Simulation summary

calomel (mercurous chloride) by r2SCAN+rVV10 -> formation energy from the elements -0.74 eV/atom [lab value: formation enthalpy -265 kJ/mol for Hg2Cl2 (298 K)]
RbAgGe2S5 (P2221) by r2SCAN+rVV10 -> formation energy from the elements -0.59 eV/atom
K35F39 (P2/m) by r2SCAN+rVV10 -> formation energy from the elements -2.80 eV/atom
Ca<sub>2</sub>PdN<sub>2</sub> (Cmc2<sub>1</sub>, #36) by HSEsol -> formation energy from the elements -0.59 eV/atom
PdSnF<sub>6</sub> (Fm-3m, #225) by HSE06 -> formation energy from the elements -2.13 eV/atom
Lu<sub>2</sub>Sc<sub>2</sub>N<sub>2</sub>S<sub>3</sub> (C2/m, #12) by HSE06 -> formation energy from the elements -2.06 eV/atom
LiLa(CN2)2 (P21/m) by r2SCAN -> formation energy from the elements -0.86 eV/atom
TaTeSe (Pmma, #51) by r2SCAN+D4 -> formation energy from the elements -0.67 eV/atom
CaSiB<sub>2</sub>O<sub>6</sub> (I4/m, #87) by PBE -> formation energy from the elements -2.60 eV/atom
Mo<sub>3</sub>Ru (Pm-3n, #223) by r2SCAN -> formation energy from the elements 0.06 eV/atom
K<sub>4</sub>Ru<sub>2</sub>H<sub>7</sub>P<sub>4</sub>O<sub>18</sub> (P2<sub>1</sub>/c, #14) by r2SCAN+rVV10 -> formation energy from the elements -1.89 eV/atom
NiTeO<sub>3</sub>·H<sub>2</sub>O (Cc, #9) by r2SCAN+U -> formation energy from the elements -1.16 eV/atom